Computed values

* thermal ALD of W on W(110) from W(C6H6)2, then NH3, doses: 10 Pa for 2 s then 100 Pa for 10 s, with 5 s purges: a mean-field microkinetic model on rev-vdW-DF2 (worse than guessing on published processes) (remark: this model missed its lab check; the model has no sink for the precursor's carbon, so any that stays limits growth; saturation is unsure, as dense layers rebuild the surface; no growth of W, with solid WC favoured; that may be false, as this functional puts deposition too far uphill) net W loading per cycle at T = 300 °C 0.00 atoms/nm², net W loading per cycle at T = 400 °C 0.00 atoms/nm²